According to GGA-PBE, triclinic Hf3ZrO4S2Te2 (space group P1, triclinic) (remark: doubtful: it includes the strain energy of another functional's geometry) has a mixing energy relative to Zr2O2STe and Hf2O2STe in the P21 structure of -0.505 meV per atom.